First-principles data

At the r2SCAN+rVV10 level, rearranged bare β-Ga<sub>2</sub>O<sub>3</sub>(010) after HBr adsorption to a coverage of 7.3 nm⁻² (1.37 nm² cell) (remark: a rebuilt layer, which a real surface needn't reach) shows a vacuum potential energy step change from the unmodified surface, relative to the deep-slab potential of -0.02 eV.

At the r2SCAN+rVV10 level, a rearranged form of bare monoclinic ZrO2(001), after adsorbing 11.2 HBr per nm² (1.07 nm² cell) (remark: a rebuilt layer, which a real surface needn't reach) shows a vacuum potential energy step change from the unmodified surface, relative to the deep-slab potential of 0.93 eV.

At the RPBE//r2SCAN+rVV10 level, diamond(111), with one H on each top C atom, after adsorbing 2.3 HF per nm² (0.88 nm² cell) (remark: a rebuilt layer, which a real surface needn't reach; r2SCAN+rVV10 missed its lab check on level shifts) shows a vacuum potential energy step change from the unmodified surface, relative to the deep-slab potential of 0.89 eV.

According to HSE06//r2SCAN+rVV10, initially bare 4H-SiC(11-20) after adsorption of 0.9 HCl per nm² (1.07 nm² cell) (remark: r2SCAN+rVV10 missed its lab check on level shifts) has a vacuum potential energy step change from the unmodified surface, relative to the deep-slab potential of 0.09 eV.

At the r2SCAN+rVV10 level, Cl/InP(110) with 2.7 Cl atoms nm⁻² adsorbed on the originally clean surface (1.47 nm² cell) (remark: a rebuilt layer, which a real surface needn't reach; this method missed its lab check on level shifts) shows a vacuum potential energy step change from the unmodified surface, relative to the deep-slab potential of 1.01 eV.

According to r2SCAN+rVV10, initially bare tetragonal SrTiO3(001), TiO2-ended, after replacing 9.9 O per nm² by S (1.21 nm² cell) (remark: a rebuilt layer, which a real surface needn't reach) has a vacuum potential energy step change from the unmodified surface, relative to the deep-slab potential of 0.90 eV.

According to RPBE//r2SCAN+rVV10, β-Si3N4(10-10) with 4.5 NH2 and 4.5 NH per nm², after replacing 0.8 NH2 per nm² by Br (1.32 nm² cell) has a vacuum potential energy step change from the unmodified surface, relative to the deep-slab potential of 0.39 eV.

According to RPBE//r2SCAN+rVV10, NH<sub>2</sub>/NH<sub>3</sub>-terminated GaN(0001) (3:1, one ligand on every top Ga) after HF adsorption at 7.6 nm⁻² (1.05 nm² cell) (remark: the polar slab has an unscreened field) has a vacuum potential energy step change from the unmodified surface, relative to the deep-slab potential of 0.56 eV.

At the r2SCAN+rVV10 level, Ge(110), with one H on each top Ge atom, after adsorbing 0.7 HCl per nm² (1.36 nm² cell) (remark: a rebuilt layer, which a real surface needn't reach; this method missed its lab check on level shifts) shows a vacuum potential energy step change from the unmodified surface, relative to the deep-slab potential of 0.26 eV.

According to r2SCAN+rVV10, reconstructed, F-bearing fluorinated wurtzite ZnO(10-10) after substitution of F for O (1.5 O sites per nm², 2 F per site) (1.34 nm² cell) (remark: a rebuilt layer, which a real surface needn't reach) has a vacuum potential energy step change from the unmodified surface, relative to the deep-slab potential of 0.19 eV.

According to HSE06//r2SCAN+rVV10, initially bare α-Al2O3(1-102), after replacing 4.1 O per nm² by S (1.22 nm² cell) has a vacuum potential energy step change from the unmodified surface, relative to the deep-slab potential of 1.68 eV.

According to HSE06//r2SCAN+rVV10, initially bare rutile SnO2(110), after replacing 2.3 O per nm² by 2 F each (1.29 nm² cell) (remark: sensitive to the slab's thickness) has a vacuum potential energy step change from the unmodified surface, relative to the deep-slab potential of 0.85 eV.